Calculated properties

| Crystal | Symmetry | Functional | Remark | Formation energy [eV/atom] |
|---|---|---|---|---|
| rhombohedral C3 Ge8 Si5 | R3m, No. 160 | DFT (LDA) | doubtful: it includes the strain energy of another functional's geometry | 0.48 |